{"formula": "H-covered 4H-SiC(000-1) with one adatom bound to each topmost C", "case": "etch step (*Si)3CH + CH3(g) → (*Si)3C• + CH4(g) (CH3• taking H), 0.98 nm² supercell", "xc": "r2SCAN+rVV10", "remark": "on the hexagonally stacked one of this polytype's two terraces", "C-H distance at the transition state (a bond that the reaction forms) [Å]": 1.43, "C-H distance at the transition state (a bond that the reaction breaks) [Å]": 1.28, "lower bound on the transition state's imaginary frequency [cm-1]": 1309}
{"formula": "W(110) surface, no adsorbates or surface termination groups", "case": "reaction Et* → CH2=CH2* + H* (ligand's decomposition on a metal; following C2H6 → Et* + H), surface cell area 1.13 nm²", "xc": "r2SCAN+rVV10", "C-H distance at the transition state (a bond that the reaction breaks) [Å]": 1.52, "lower bound on the transition state's imaginary frequency [cm-1]": 1009}